β-ZrF$_{4}$(100) with one ZrF$_{4}$ adunit, reaction Zr* + 4 F* + 2 HNMe2(g) → ZrF2(NMe2)2(g) + 2 HF(g) at the added Zr atom (originally bonded to 6 F), in-plane supercell area: 1.54 nm2 by HSE06-D3(BJ)//r²SCAN+rVV10 (remark: r2SCAN+rVV10 missed its lab check on which materials etch) → overall reaction energy, normalised to the number of atoms removed 3.82 eV
α-AlF3(01-12) with one added AlF3 unit, reaction Al* + 3 F* + 2 H2(g) → AlH2F(g) + 2 HF(g) at the added Al atom (originally bonded to 5 F), 1.92 nm² cell by ωB97M-V//r²SCAN+rVV10 (remark: r2SCAN+rVV10 missed its lab check on which materials etch) → overall reaction energy, normalised to the number of atoms removed 6.58 eV
fluorinated β-Ga$_{2}$O$_{3}$ (010) surface with an F coverage of 11.6 nm⁻², reaction Ga* + 3 F* + 2 Al(CH3)3(g) → Ga vacancy + GaF(CH3)2(g) + 2 AlF(CH3)2(g) at a top Ga atom (originally bonded to 3 F and 2 O), in-plane supercell area: 1.37 nm2 by rev-vdW-DF2//r²SCAN+rVV10 (remark: r2SCAN+rVV10 missed its lab check on which materials etch; the surface is metastable, as it has a lower form) → overall reaction energy, normalised to the number of atoms removed 1.26 eV
LaF3(0001), reaction La* + 3 F* + 2 HCOOH(g) → La vacancy + LaF(HCOO)2(g) + 2 HF(g) at a top La atom (originally bonded to 9 F), 1.33 nm² cell by r²SCAN+rVV10 (remark: this method missed its lab check on which materials etch) → overall reaction energy, normalised to the number of atoms removed 6.05 eV
CdF$_{2}$ (bulk) (Fm-3m), etch reaction CdF2(s) + 2 Hhfac(g) → Cd(hfac)2(g) + 2 HF(g) by rev-vdW-DF2//r²SCAN+rVV10 (remark: only r2SCAN+rVV10 has a lab check's verdict) → overall reaction energy, normalised to the number of atoms removed 1.67 eV
F-terminated m-ZrO$_{2}$(-111) (18.0 F nm⁻²), reaction Zr* + 4 F* + 2 SiH4(g) → Zr vacancy + ZrH2F2(g) + 2 SiH3F(g) at a top Zr atom (originally bonded to already come out onto the surface, 6.4 Å from its site, and has 6 F), for a reconstructed variant of the surface, lateral cell area 1.33 nm² by ωB97M-V//r²SCAN+rVV10 (remark: r2SCAN+rVV10 missed its lab check on which materials etch; the surface has many rebuilt forms, and lower ones may exist; the surface is metastable, as it has a lower form) → overall reaction energy, normalised to the number of atoms removed 4.69 eV
GaF3(01-12) with one added GaF3 unit, reaction Ga* + 3 F* + 3 CH4(g) → Ga(CH3)3(g) + 3 HF(g) at the added Ga atom (originally bonded to 6 F), 2.01 nm² cell by ωB97M-V//r²SCAN+rVV10 (remark: r2SCAN+rVV10 missed its lab check on which materials etch) → overall reaction energy, normalised to the number of atoms removed 5.61 eV
NiCl$_{2}$ (10-14), reaction Ni* + 2 Cl* + CNCH3(g) → Ni vacancy + NiCl2(CNCH3)(g) at a top Ni atom (originally bonded to 5 Cl), in-plane supercell area: 1.44 nm2 by r²SCAN+rVV10 (remark: not checked against measurements; another spin state is close in energy) → overall reaction energy, normalised to the number of atoms removed 2.02 eV
amorphous HfF4, reaction Hf* + 4 F* + 4 HI(g) → Hf vacancy + HfI4(g) + 4 HF(g) at a top Hf atom (originally bonded to 6 F), 1.39 nm² cell by HSE06-D3(BJ)//r²SCAN+rVV10 (remark: r2SCAN+rVV10 missed its lab check on which materials etch; one site of one small amorphous model) → overall reaction energy, normalised to the number of atoms removed 3.55 eV
amorphous Al$_{2}$O$_{3}$ with 7.2×10¹⁴ F atoms/cm², reaction Al* + 3 F* + 2 PMe3(g) → Al vacancy + AlF3(PMe3)2(g) at a top Al atom (originally bonded to 2 O and 2 F), in-plane supercell area: 1.11 nm2 by ωB97M-V//r²SCAN+rVV10 (remark: not checked against measurements; one patch of a glass that a learned potential made; the surface is metastable, as it has a lower form) → overall reaction energy, normalised to the number of atoms removed 1.04 eV
ZnF$_{2}$(110) with a single ZnF$_{2}$ unit added, reaction Zn* + 2 F* + 2 SiCl4(g) → ZnCl2(g) + 2 SiFCl3(g) at the added Zn atom (originally bonded to 5 F), in-plane supercell area: 1.65 nm2 by rev-vdW-DF2//r²SCAN+rVV10 (remark: r2SCAN+rVV10 missed its lab check on which materials etch) → overall reaction energy, normalised to the number of atoms removed -0.38 eV
CoCl$_{2}$ (bulk) (R-3m), etch reaction CoCl2(s) + CH3CN(g) → CoCl2(CH3CN)(g) by RPBE//r²SCAN+rVV10 (remark: only r2SCAN+rVV10 has a lab check's verdict) → overall reaction energy, normalised to the number of atoms removed 0.05 eV
YF$_{3}$ (bulk) (Pnma), etch reaction YF3(s) + 2 H(Me2amd)(g) → YF(Me2amd)2(g) + 2 HF(g) (Me2amd = N,N'-dimethylacetamidinate) by RPBE//r²SCAN+rVV10 (remark: only r2SCAN+rVV10 has a lab check's verdict) → overall reaction energy, normalised to the number of atoms removed 3.43 eV
SnF$_{4}$ (bulk) (I4/mmm), etch reaction SnF4(s) + 4 CH4(g) → Sn(CH3)4(g) + 4 HF(g) by HSE06-D3(BJ)//r²SCAN+rVV10 (remark: only r2SCAN+rVV10 has a lab check's verdict) → overall reaction energy, normalised to the number of atoms removed 4.45 eV
bulk Cu2O (Pn-3m), etch reaction 1/2 Cu2O(s) + CH3COOH(g) → Cu(CH3COO)(g) + 0.5 H2O(g) by RPBE//r²SCAN+rVV10 (remark: only r2SCAN+rVV10 has a lab check's verdict) → overall reaction energy, normalised to the number of atoms removed 1.74 eV
CuCl$_{2}$ (001), reaction Cu* + 2 Cl* + 2 Hdmae(g) → Cu vacancy + Cu(dmae)2(g) + 2 HCl(g) (dmae = 2-dimethylaminoethoxide) at a top Cu atom (originally bonded to 4 Cl), in-plane supercell area: 1.67 nm2 by HSE06-D3(BJ)//r²SCAN+rVV10 (remark: r2SCAN+rVV10 missed its lab check on which materials etch; a lower magnetic state may exist; its electronic state is in doubt) → overall reaction energy, normalised to the number of atoms removed 3.81 eV
elemental Cu in bulk form (Fm-3m), etch reaction Cu(s) + HCl(g) + PEt3(g) → CuCl(PEt3)(g) + 0.5 H2(g) by r²SCAN+rVV10 → overall reaction energy, normalised to the number of atoms removed -0.30 eV
NiO (bulk) (Fm-3m), etch reaction NiO(s) + 2 Hacnac(g) → Ni(acnac)2(g) + H2O(g) (acnac = 4-iminopent-2-en-2-olate) by r²SCAN+rVV10 → overall reaction energy, normalised to the number of atoms removed 0.06 eV
β-ZrF$_{4}$ (100) facet, reaction Zr* + 4 F* + 4 HCOOH(g) → Zr vacancy + Zr(HCOO)4(g) + 4 HF(g) at a top Zr atom (originally bonded to 6 F), in-plane supercell area: 1.54 nm2 by rev-vdW-DF2//r²SCAN+rVV10 (remark: r2SCAN+rVV10 missed its lab check on which materials etch) → overall reaction energy, normalised to the number of atoms removed 3.60 eV
amorphous HfO2 with 6.7 F per nm², reaction Hf* + 4 F* + 4 H2(g) → Hf vacancy + HfH4(g) + 4 HF(g) at a top Hf atom (originally bonded to 5 F and 1 O), 1.19 nm² cell by r²SCAN+rVV10 (remark: this method missed its lab check on which materials etch; one patch of a glass that a learned potential made; the surface is metastable, as it has a lower form) → overall reaction energy, normalised to the number of atoms removed 13.94 eV
ZnO (bulk) (P63mc), etch reaction ZnO(s) + 2 HCl(g) + NMe3(g) → ZnCl2(NMe3)(g) + H2O(g) by rev-vdW-DF2//r²SCAN+rVV10 (remark: only r2SCAN+rVV10 has a lab check's verdict) → overall reaction energy, normalised to the number of atoms removed -1.10 eV
fluorinated anatase TiO$_{2}$(101) at 10.3 F/nm², reaction Ti* + 4 F* + 2 Al(CH3)3(g) → Ti vacancy + TiF2(CH3)2(g) + 2 AlF(CH3)2(g) at a top Ti atom (originally bonded to 4 O and 2 F), in-plane supercell area: 1.16 nm2 by ωB97M-V//r²SCAN+rVV10 (remark: r2SCAN+rVV10 missed its lab check on which materials etch) → overall reaction energy, normalised to the number of atoms removed 3.49 eV
F-covered bixbyite In$_{2}$O$_{3}$(111) with 3.4 F atoms per nm², reaction In* + 3 F* + HCl(g) → In vacancy + InF2Cl(g) + HF(g) at a top In atom (originally bonded to 3 O and 3 F), in-plane supercell area: 1.78 nm2 by rev-vdW-DF2//r²SCAN+rVV10 (remark: r2SCAN+rVV10 missed its lab check on which materials etch) → overall reaction energy, normalised to the number of atoms removed 4.92 eV
CuI (bulk) (F-43m), etch reaction CuI(s) + CO(g) → CuI(CO)(g) by RPBE//r²SCAN+rVV10 (remark: only r2SCAN+rVV10 has a lab check's verdict) → overall reaction energy, normalised to the number of atoms removed -0.30 eV
amorphous AlOF, reaction Al* + 3 F* + 2 pyridine(g) → Al vacancy + AlF3(py)2(g) (py = pyridine) at a top Al atom (originally bonded to 4 F and 2 O), in a rebuilt form of the surface, 1.39 nm² cell by HSE06-D3(BJ)//r²SCAN+rVV10 (remark: not checked against measurements; one site of one small amorphous model) → overall reaction energy, normalised to the number of atoms removed 2.54 eV
5-coordinated surface site of ScF$_{3}$ (100), reaction Sc* + 3 F* + Si(CH3)3(OCH3)(g) → Sc vacancy + ScF2(OCH3)(g) + SiF(CH3)3(g) at a top Sc atom (originally bonded to 5 F), in-plane supercell area: 1.62 nm2 by RPBE//r²SCAN+rVV10 (remark: r2SCAN+rVV10 missed its lab check on which materials etch; the vacancy's form may be peculiar to r2SCAN+rVV10) → overall reaction energy, normalised to the number of atoms removed 4.54 eV
InF$_{3}$ (01-12), reaction In* + 3 F* + 2 H(Me2amd)(g) → In vacancy + InF(Me2amd)2(g) + 2 HF(g) (Me2amd = N,N'-dimethylacetamidinate) at a top In atom (originally bonded to 6 F), in-plane supercell area: 1.17 nm2 by r²SCAN+rVV10 (remark: this method missed its lab check on which materials etch) → overall reaction energy, normalised to the number of atoms removed 4.24 eV
SrF$_{2}$ (bulk) (Fm-3m), etch reaction SrF2(s) + H(Me2amd)(g) → SrF(Me2amd)(g) + HF(g) (Me2amd = N,N'-dimethylacetamidinate) by ωB97M-V//r²SCAN+rVV10 (remark: only r2SCAN+rVV10 has a lab check's verdict) → overall reaction energy, normalised to the number of atoms removed 5.00 eV
Co(0001) surface with an adatom, reaction Co* + 2 HCl(g) + CO(g) → CoCl2(CO)(g) + H2(g) at the added Co atom (originally bonded to 3 Co), in-plane supercell area: 1.31 nm2 by rev-vdW-DF2//r²SCAN+rVV10 (remark: not checked against measurements; another spin state is close in energy) → overall reaction energy, normalised to the number of atoms removed -0.78 eV
bulk LiF (Fm-3m), etch reaction LiF(s) + Hacac(g) → Li(acac)(g) + HF(g) by ωB97M-V//r²SCAN+rVV10 (remark: only r2SCAN+rVV10 has a lab check's verdict) → overall reaction energy, normalised to the number of atoms removed 2.18 eV